crystal	symmetry	case	theory	remark	EA [eV]	measured
ordered ZrSe$_{1.5}$S$_{0.5}$	No. 8	sheet, 1 monolayer	hybrid DFT (HSE06)	doubtful	5.1	-
rutile magnesium fluoride	No. 136	(001) face, 4.6 Å thick	HSE06+D3(BJ)	-	1.6	-
BaSrNF	No. 160	(11$\bar{2}$0) face, 5.8 Å thick	DFT-PBEsol	-	1.9	-
zincblende zinc telluride	-	(110) face, 17.2 Å thick	hybrid DFT (HSE06)	-	3.1	ZnTe (zincblende, F-43m): electron affinity = 3.53 eV (300 K)
ZnGa2S4	I-42m	(101) surface, 13.9 Å film	HSE06+D4	-	3.9	-
aluminum hydride	No. 58	(010) face, 11.1 Å thick	DFT-PBE	-	3.4	-
MgHg$_2$STe$_2$	No. 156	(11$\bar{2}$0) face, 4.5 Å thick	DFT (r2SCAN)	-	3.7	-
sodium bismuth sulfide	No. 166	(11$\bar{2}$0) face, 16.1 Å thick	hybrid DFT (HSE06)	-	3.1	-
Li$_2$BaSi	No. 59	(100) face, 9.3 Å thick	PW91	-	2.0	-
zincblende magnesium selenide	-	(110) face, 10.5 Å thick	HSE06@PBE	-	3.2	-
MgCdSSe	P3m1	(11-20) surface, 8.3 Å film	DFT-PBEsol	-	4.0	-
boron nitride	No. 216	(110) face, 9.0 Å thick	DFT (r2SCAN)	-	4.0	BN (cubic, F-43m): electron affinity = -0.3 eV
SiGe	I-4m2	(100) surface, 3.9 Å film, hydrogen-capped	DFT-PBEsol	-	3.0	-
In2AlSb3	I-4m2	(100) surface, 9.1 Å film	rSCAN	-	3.9	-
stishovite (silica)	No. 136	(100) face, 4.2 Å thick	r²SCAN+rVV10	-	3.9	SiO2 (amorphous): electron affinity = 0.9 eV (298 K)
potassium iodide	-	(001) film, ~11 Å thick, outermost K replaced by Rb	optB88-vdW	-	1.2	-
CsCl-type cesium bromide	-	(110) face, 12.0 Å thick	LDA+SOC	-	1.6	-
ordered Sn$_{0.5}$Si$_{0.5}$O$_2$	No. 65	(010) face, 9.8 Å thick	PBE0@PBE	-	5.1	-
AlInO$_3$	No. 161	(11$\bar{2}$0) face, 7.7 Å thick	DFT (r2SCAN)	-	4.5	-
CsRbAu2Se2	-	(010) film, about 11 Å thick (on the ordered crystal's own axes)	HSE06@PBE	-	2.2	-
KInTe$_2$	No. 140	(101) face, 11.4 Å thick	DFT-PBE	-	3.5	-
ordered ZnS$_{0.5}$Se$_{0.5}$	No. 160	(11$\bar{2}$0) face, 5.8 Å thick	DFT (LDA)	-	3.8	-
ordered Si$_{0.5}$Sn$_{0.5}$	No. 216	(110) face, d$_{slab}$ = 6.4 Å, hydrogen termination	DFT-PBE	-	3.2	-
CsCNS	No. 62	(100) face, 7.9 Å thick	DFT (r2SCAN)	-	0.9	-